Calculated properties

When HfSnSe$_2$Te$_2$ in Cm is calculated with rVV10, the frequency of the lowest Γ-point optical mode (negative values denote imaginary frequencies) is 32.06 cm-1. We ran PET-OMat-S (machine-learned potential) on Zr4Hf5Ti3V4 in I4mm and found that its frequency of the lowest Γ-point optical mode (negative values denote imaginary frequencies) is -49.08 cm-1. We ran SevenNet-l3i5 (machine-learned potential) on Y$_2$PbC in P6$_3$/mmc and found that its frequency of the lowest Γ-point optical mode (negative values denote imaginary frequencies) is 42.02 cm-1. We ran LDA on Y$_3$Tl in Pm$\bar{3}$m (+1.5% biaxial strain in the (111) plane, other dimensions held) and found that its frequency of the lowest Γ-point optical mode (negative values denote imaginary frequencies) is 80.16 cm-1. When C$_4$H$_{10}$N$_2$S$_4$ in P2$_1$/c is calculated with PET-OMAD-S+D3(BJ) (machine-learned potential), the frequency of the lowest Γ-point optical mode (negative values denote imaginary frequencies) is 55.52 cm-1. We ran PET-OMat-S (machine-learned potential) on Ca$_3$Ga in P4/mmm and found that its frequency of the lowest Γ-point optical mode (negative values denote imaginary frequencies) is 81.25 cm-1. We ran PET-OMat-S (machine-learned potential) on Ir$_4$Pt$_3$ in Imm2 and found that its frequency of the lowest Γ-point optical mode (negative values denote imaginary frequencies) is 64.44 cm-1. We ran rVV10 on WMo$_2$VSe$_8$ in P3m1 and found that its frequency of the lowest Γ-point optical mode (negative values denote imaginary frequencies) is 14.90 cm-1. When CsRbBrI in P4/mmm (-3% uniaxial strain along [100], other dimensions held) is calculated with optB88-vdW, the frequency of the lowest Γ-point optical mode (negative values denote imaginary frequencies) is 27.63 cm-1. We ran MACE-MPA-0 (machine-learned potential) on NaNbTe2 in P-6m2 and found that its frequency of the lowest Γ-point optical mode (negative values denote imaginary frequencies) is 96.85 cm-1. We ran GFN1-xTB (tight binding) on Ga2Al3BAs6 in Cm and found that its frequency of the lowest Γ-point optical mode (negative values denote imaginary frequencies) is 33.52 cm-1. We ran PBEsol on Pb$_3$Zn$_2$S$_5$ in I$\bar{4}$m2 and found that its frequency of the lowest Γ-point optical mode (negative values denote imaginary frequencies) is -46.42 cm-1, its strong-absorption onset (α = 10 μm⁻¹) is 1.889 eV, its optical reflectance for 589 nm light is 38.05 %, its index of refraction n for 589 nm light is 3.774, its extinction coefficient k at 589 nm is 1.255 and its index of refraction n for 193 nm light is 1.367. When Mg3Nb2O8 in C2/m is calculated with MACE-MPA-0+D3(BJ) (machine-learned potential), the frequency of the lowest Γ-point optical mode (negative values denote imaginary frequencies) is 117.3 cm-1. When Y$_2$CoRu$_2$ in Immm is calculated with MACE-MPA-0 (machine-learned potential), the frequency of the lowest Γ-point optical mode (negative values denote imaginary frequencies) is 63.55 cm-1. When MgZn$_3$Se$_3$Te in P3m1 is calculated with PET-OMAD-S+D3(BJ) (machine-learned potential), the frequency of the lowest Γ-point optical mode (negative values denote imaginary frequencies) is 31.89 cm-1. When NaTl$_2$TaSe$_4$ in I$\bar{4}$2m is calculated with PBEsol, the frequency of the lowest Γ-point optical mode (negative values denote imaginary frequencies) is 29.56 cm-1.